Calculated properties

bulk diffusion of N in fcc Ir / RPBE (remark: the same calculation in r2SCAN missed its lab check) / migration energy of the N interstitial 2.01 eV